First-principles data

r²SCAN+rVV10 shifted to the HSE06 gap run on C9H19ClN2O2S2Si in Pc finished: refractive index at long wavelengths = 1.68, electronic permittivity = 2.83, refractive index at 589 nm = 1.71, birefringence at long wavelengths = 0.098, birefringence at 589 nm = 0.105, Abbe number = 41
r²SCAN run on neodymium sulphate in C2/c (remark: 4f levels left out) finished: calculated least direct gap slope with log volume = -3.05 eV, hydrostatic bulk modulus = 61.1 GPa
r²SCAN run on Sr2InGa4Al3 in P-4m2 finished: resistivity times mean free path along worst axis = 66.2 ×10⁻¹⁶ Ω m²
r²SCAN run on Cu9S8 in Fm-3m finished: permittivity at 633 nm (ε1) = -1.7, permittivity at 633 nm (ε2) = 2.5
r²SCAN run on Ga2SiS in I-42d finished: field gradient Vzz (S) = 0.87 ×10²¹ V/m², field gradient's asymmetry (S) = 0.00, quadrupole coupling size (S) = 1.46 MHz, highest NQR line (S) = 0.728 MHz
r²SCAN+U run on NiP2O7 in P-1 finished: calculated band gap = 0.88 eV
r²SCAN run on PrAu2In in Fm-3m finished: absorption of a small sphere in water (400 to 700 nm) = 26 μm²/μm³, absorption of a small sphere in water (700 to 1350 nm) = 3.1 μm²/μm³
r²SCAN run on K3AuO2 in P42/mnm finished: electron mass (in the ab plane) = 1.9 m_e, electron mass (along c) = 3.4 m_e
r²SCAN+U shifted to the HSE06 gap run on Mn3WO6 in R-3 finished: onset of direct absorption at 1 per μm = 2.91 eV, calculated onset above band gap = 0.20 eV, onset of direct absorption at 10 per μm = 3.12 eV, direct absorption at 589 nm = 0.00 per μm, efficiency of an ideal solar cell 0.5 μm thick by direct absorption = 5.3 %
r²SCAN run on Mn2ZrSe4 in P4122 finished: field gradient Vzz (Zr) = 1.12 ×10²¹ V/m², field gradient's asymmetry (Zr) = 0.60, quadrupole coupling size (Zr) = 4.76 MHz, highest NQR line (Zr) = 1.35 MHz
r²SCAN run on monoclinic sodium metathioantimonite finished: mean Bader charge (Na) = 0.87 e, mean Bader charge (Sb) = 1.24 e, mean Bader charge (S) = -1.05 e
r²SCAN shifted to the HSE06 gap run on YPuO2Te in I4mm finished: refractive index at 589 nm (across c) = 2.90, refractive index at 589 nm (along c) = 2.52
r²SCAN run on Nb8Ir in Fmmm finished: absorption of a small sphere in water (400 to 700 nm) = 11 μm²/μm³, absorption of a small sphere in water (700 to 1350 nm) = 3.4 μm²/μm³
r²SCAN+rVV10 shifted to the HSE06 gap run on K2SeBr4 in I4/mmm finished: onset of direct absorption at 1 per μm = 3.55 eV, calculated onset above band gap = 0.78 eV, onset of direct absorption at 10 per μm = 3.97 eV, direct absorption at 589 nm = 0.00 per μm, efficiency of an ideal solar cell 0.5 μm thick by direct absorption = 2.6 %
r²SCAN run on Sr3Ag in Cmcm finished: formation energy = -0.14 eV/atom
r²SCAN run on YNi2Zn2 in I4/mmm finished: mean Bader basin volume (Y) = 15.4 Å³, mean Bader basin volume (Ni) = 16.1 Å³, mean Bader basin volume (Zn) = 15.6 Å³
r²SCAN+U run on Tl2WF7 in Cc finished: nearest neighbours (W–F) = 1.94 Å, nearest neighbours (Tl–F) = 2.72 Å
HSE06 run on RbCeS2 in R-3m finished: calculated band gap = 2.97 eV
r²SCAN run on aluminate sodalite Sr4Al6WO16 in I-43m finished: bulk modulus = 86 GPa
r²SCAN run on VCr3 in Fm-3m finished: calculated band gap = 0.00 eV
r²SCAN run on Er2Fe17C3 in R-3m finished: site moments without 4f moments (Er) = -0.11 μB, site moments without 4f moments (C) = -0.13 μB
HSE06 run on Hg3ZnCl8 in R-3m finished: calculated band gap = 3.40 eV
r²SCAN+rVV10 run on AsSeI in P21/c finished: electron mass (along b) = 0.37 m_e, electron mass (at 11° from the normal to the bc plane) = 0.75 m_e, electron mass (at 11° from c) = 1.3 m_e
r²SCAN run on Cu2NpIrO8 in Cmmm, 193Ir nuclear gamma resonance (NGR) spectrum finished: isomer shift against Ir metal (Ir) = 0.30 mm/s